{"formula": "thermal ALD of MoSi2 on Mo/Si-terminated tetragonal MoSi2(110) from MoH2Cp2, then SiH2I2", "case": "doses: 10 Pa for 2 s then 100 Pa for 10 s, with 5 s purges", "xc": "a mean-field microkinetic model on RPBE//rev-vdW-DF2 (worse than guessing on published processes)", "remark": "this model missed its lab check; the precursor already loosens a ligand as it lands; the model has no sink for the precursor's carbon, so any that stays limits growth; no growth of MoSi2, with solid C favoured; that may be false, as this functional puts deposition too far uphill", "net Mo gain per ALD cycle at a substrate temperature of 100 °C [atoms/nm²]": 0.00, "net Si gain per ALD cycle at a substrate temperature of 100 °C [atoms/nm²]": 0.00, "net Mo gain per ALD cycle at a substrate temperature of 200 °C [atoms/nm²]": 0.00, "net Si gain per ALD cycle at a substrate temperature of 200 °C [atoms/nm²]": 0.00, "net Mo gain per ALD cycle at a substrate temperature of 300 °C [atoms/nm²]": 0.00, "net Si gain per ALD cycle at a substrate temperature of 300 °C [atoms/nm²]": 0.00}
{"formula": "rutile GeO₂", "sg": "P4₂/mnm", "case": "migration of the vanadium interstitial, path: the lowest for long-range travel along one line, charge +3", "xc": "GGA-PBEsol", "remark": "the supercell may bias an open shell's anisotropy; not checked against measurements", "ΔP_min, lowest principal value of the transition-state elastic dipole tensor less the orientational average of the ground-state one (P > 0 for expansion) [eV]": -1.6, "intermediate principal value of the saddle-point elastic dipole tensor relative to the orientation-averaged ground state (positive = expansive) [eV]": 2.4, "max. principal value of the migration dipole tensor, transition state minus orientational average of the ground state (> 0 for expansion) [eV]": 2.4}
{"formula": "clean Ru(0001) surface", "case": "band of the bend of CH bonded to two C and two Ru (the 3rd highest in wavenumber of 3 such; 2 modes per cell) at the reacting site after the step RuCp2 → C10H9Ru* + H* (RuCp2 dissociates at a C-H bond of a ring), computational cell 1.0 nm² in area", "xc": "GGA-PBEsol", "remark": "not checked against measurements; the product may have lower forms", "infrared intensity per cell for polarization perpendicular to the surface [km/mol]": 7.7}
{"formula": "α-cristobalite SiO₂(101) with a single-silanol density of 4.9 nm⁻²", "case": "band of the C-C stretch of CH2 bonded to two C (mixed with the bend of CH bonded to two C and Ir; the 4th highest in wavenumber of 4 such; one mode per cell) at the reacting site after the step O-H* + Ir(EtCp)(cod) → O-Ir(cod)* + EtCpH (cod = 1,5-cyclooctadiene), computational cell 1.6 nm² in area", "xc": "rev-vdW-DF2", "remark": "not checked against measurements; the product may have lower forms", "infrared intensity per cell for polarization perpendicular to the surface [km/mol]": 0.8}
{"formula": "ordered Hf₀.₅Zr₀.₅O₂", "sg": "Pc", "case": "La_{Zr}-Si_{Hf}, spin-1/2 center of approximate C1 symmetry in the 0 charge state, polar o-phase, Hf and Zr ordered on alternate (001) planes", "xc": "HSE", "remark": "a lower, rearranged state exists", "net unpaired spin on all hafnium atoms combined [electrons]": -0.02, "net unpaired spin on all lanthanum atoms combined [electrons]": 0.00, "net unpaired spin on all oxygen atoms combined [electrons]": 1.03, "net unpaired spin on all silicon atoms combined [electrons]": 0.00, "net unpaired spin on all zirconium atoms combined [electrons]": -0.01}
{"formula": "amorphous InGaZnO_x (In/Ga/Zn molar ratio 3/2/1)", "case": "O atom (bonded to 1 In, 1 Ga and 1 Zn; 3.26 Å from the defect) at an O vacancy holding one H (charge +1; as H on metal; the missing O was bonded to 1 In, 1 Ga and 1 Zn; nearest metals Ga at 1.8 Å, Zn at 1.9 Å, In at 2.3 Å, Ga at 3.2 Å and Ga at 3.5 Å)", "xc": "HSE06 on r2SCAN geometries", "remark": "such values missed their lab check; a learned potential made the glass", "oxygen-17 quadrupolar coupling C_Q [MHz]": 4.05}
{"formula": "H-terminated Si(111) (one H per surface Si atom)", "case": "etch step (*Si)3SiCl + HF(g) → (*Si)2SiClF + *SiH (HF breaking the Si-Si back bond), simulation box with 1.15 nm² in-plane area", "xc": "RPBE//r2SCAN+rVV10", "remark": "not checked against measurements", "energy of adsorption before reaction (negative = favourable) [eV]": -0.06}
{"formula": "clean Mo(110) surface", "case": "band of the symmetric Si-C stretch of CH3 bonded to Mo and Si (one mode per cell) at the reacting site before the step F* + SiMe3* → SiMe3F (earlier: SiMe3F dissociates at its bond to F), computational cell 1.1 nm² in area", "xc": "GGA-PBEsol", "remark": "not checked against measurements", "infrared intensity per cell for polarization perpendicular to the surface [km/mol]": 2.8}
{"formula": "aqueous cleavage of the Si-O bond of Si(CH₂CH₂CF₃)(CH₃)₂-OSiH₃ (a cluster model of a silylated oxide or low-k film) by acid hydrolysis with H₃O⁺", "case": "plus 3 explicit H2O, etchant conc. 1 M, proceeding associatively", "xc": "ωB97M-V/C-PCM//B3LYP-D4", "remark": "this method missed its lab check; probably too high, as the hydronium must stay beside the bond", "relative Gibbs energy of the pre-reactive complex (25 °C, separated reactants as zero) [kJ mol⁻¹]": 48.7, "relative Gibbs energy of TS1 (Si-O bond forming and H transfer, 25 °C, separated reactants taken as zero) [kJ mol⁻¹]": 102.5, "G_rel of the intermediate (adduct, 25 °C, separated reactants as reference) [kJ mol⁻¹]": 100.9, "G(product complex) − G(separated reactants) at 25 °C [kJ mol⁻¹]": 58.5}
{"formula": "α-Al₂O₃", "sg": "R3̄c", "case": "Y_{Al}-Zr_{Al}, charge 0, spin 1/2, about C3 symmetry, nucleus: Zr with 6 O at 2.05 to 2.16 Å, part of the defect and with the most spin", "xc": "DD-PBE0 on HSE06 geometries", "remark": "hardly checked against measurements for such a metal; the orbital term is left out, and may be large; the isotropic part lacks core polarization", "⁹¹Zr anisotropic hyperfine coupling constant b (A∥ = a + 2b) [MHz]": -16.3}
{"formula": "dissociation of adsorbed SiH₂I₂ into adsorbed SiHI₂ and H on Cl-covered, Si-terminated tetragonal WSi₂(112) (8.0 Cl nm⁻²)", "case": "slab area 1.24 × 10⁻¹⁴ cm² per cell", "xc": "harmonic transition-state theory on optB88-vdW//rev-vdW-DF2", "remark": "the same calculation in rev-vdW-DF2 missed its lab check on clean surfaces' barriers; the layer has a lower arrangement that the search missed; the surface itself rearranges; counts from the reactant's rearranged layer; the top may be too high, as its layer is in a higher form than the reactant's; may include a further rebuilding of the surface; no saddle was found on the path", "log10 of the reactive sticking coefficient at 300 °C, neglecting site blocking by the layer": -10.1}
{"formula": "silicon dangling bond with two O back-bonds and one Si back-bond near the SiO₂/Si(111) interface", "case": "1.4 Å into the amorphous SiO2 from interface 1, total charge 0, reaction: Si• + HCl → Si-Cl + H", "xc": "LC-ωPBE", "remark": "one path at one site in one model; the released atom ends up bonded, not free; an end point may not be fully relaxed; the path dips below its start; not checked against measurements", "energy change of the reaction (products minus reactants) [eV]": -1.37}
{"formula": "hydroxylated anatase TiO₂(001) surface (4.7 terminal OH/nm²)", "case": "I atom (bonded to Ti of the surface) of reacted SiH2I2 (split into H2ISi (on O) and I (on Ti)), surface coverage 0.78 nm⁻²", "xc": "r2SCAN ΔSCF on r2SCAN+rVV10 geometries", "remark": "not checked against measurements; the real surface's full reconstruction is left out; other products may be lower", "I 3d5/2 core-level shift (CLS) from the line of I bound to Si in gas-phase SiH₂I₂ [eV]": -2.50, "initial-state contribution to the iodine 3d5/2 chemical shift from iodine bonded to silicon in SiH₂I₂ vapour [eV]": -0.80, "final-state contribution to the I 3d5/2 core-level shift relative to I bonded to Si in gas-phase SiH₂I₂ [eV]": -1.70}
{"formula": "Ni(CO)₄ adsorbed on Si-terminated NiSi₂(111) precovered with 7.8 Cl per nm²", "case": "slab area 1.15 × 10⁻¹⁴ cm² per cell", "xc": "rev-vdW-DF2", "sum of net atomic Bader charges over the adsorbate [e]": -0.01, "adsorbate-induced work function change [eV]": 0.00, "highest-frequency harmonic mode of the adsorbate [1/cm]": 2102}
{"formula": "monoclinic HfO₂", "sg": "P2₁/c", "case": "Sr_{Hf}-Hᵢ, charge-state-specific ground-state geometry", "xc": "r²SCAN", "remark": "the pair may not be bound; not checked against measurements", "lowest principal elastic dipole moment at charge -3 and EF = Ev (positive sign: defect expands the lattice) [eV]": 17.8, "middle eigenvalue of the elastic dipole tensor, charge state -3, EF at the valence band maximum (positive for lattice expansion) [eV]": 19.4, "largest principal elastic dipole component, q = -3, Fermi level referenced to and set at the VBM (positive sign for lattice dilation) [eV]": 31.0}
{"formula": "B3-type ZnO with cation-site occupancies of 4.17% Li and 4.17% Y", "case": "fully relaxed, single Zn₄₄Li₂Y₂O₄₈ SQS", "xc": "r²SCAN", "remark": "not checked against measurements", "a [angstrom]": 4.574}